| Compound | Symmetry | Case | Functional | Remark | E_form [eV] |
|---|---|---|---|---|---|
| Ti4Nb3 | P21/m | neutral point defect V(Nb) (site 2 of 3), 28-atom cell, Nb-rich | BLYP | doubtful: it includes the strain energy of another functional's geometry | 1.29 |
| Ti2WSi2 | P4/mbm | neutral point defect V(Ti), 30-atom cell, from the pure elements | PBEsol | - | 3.62 |
| Au4Cu3In | C2/m | neutral point defect Au(In), 32-atom cell, from the pure elements | r2SCAN | doubtful | 0.48 |
| Mg2Pd | I41/amd | neutral point defect V(Mg) (6-fold site), 48-atom cell, Mg-rich | optB88-vdW | doubtful: it includes the strain energy of another functional's geometry | 1.29 |
| ordered Cd0.5Hg0.25Zn0.25Te | Pmm2 | neutral point defect V(Zn), 32-atom cell, from the pure elements | PBEsol | doubtful | 1.89 |
| ordered Mg0.125Cd0.125Hg0.75S | P-42m | neutral point defect S(Hg) (site 2 of 3), 32-atom cell, from the pure elements | PET-OMat-S+D3(BJ) (machine-learned potential) | - | 1.77 |
| SrRuZnP | P4/nmm | neutral Sr vacancy, 32-atom cell, from the pure elements | PET-MAD-S 1.6 (machine-learned potential) | - | 2.57 |
| ordered MoS0.25Se1.5Te0.25 | P3m1 | neutral point defect Se(i), 48-atom cell, from the pure elements | r2SCAN+D3(BJ) | doubtful: the cells may differ in a second way, such as a distortion that only some of them made, so their differences needn't come from the stated change | 2.28 |
| monazite-type calcium sulfate | - | neutral point defect V(O) (site 1 of 4), 24-atom cell, from the pure elements | LDA | doubtful: it includes the strain energy of another functional's geometry | 3.46 |
| Pd4AuIn3 | P4/mmm | neutral In vacancy (site 3 of 3), 32-atom cell, from the pure elements | PET-MAD-S 1.6 (machine-learned potential) | - | 1.25 |
| YPt5As | P4/mmm | neutral point defect Pt(As), 28-atom cell, from the pure elements | PET-OMAD-S (machine-learned potential) | - | 2.05 |
| ZrTiTe4 | P2/m | neutral Zr-on-Ti antisite, 24-atom cell, from the pure elements | optB88-vdW | doubtful: it includes the strain energy of another functional's geometry | -0.56 |
| HfIrRh2 | P4/mmm | neutral point defect V(Hf), 32-atom cell, from the pure elements | r2SCAN+D3(BJ)-ATM | - | 6.12 |
| Cs4Cu2SbBi | Amm2 | neutral point defect Sb(Bi), 32-atom cell, from the pure elements | PBEsol+D3(BJ) | doubtful: it includes the strain energy of another functional's geometry | -0.23 |
| Ca4InSb | P4/mmm | neutral point defect V(Ca), 24-atom cell, from the pure elements | SevenNet-0 (machine-learned potential) | - | 1.44 |
| Sr2CdAs2 | Cmc21 | neutral As vacancy (8-fold site), 30-atom cell, from the pure elements | PBEsol | - | 2.93 |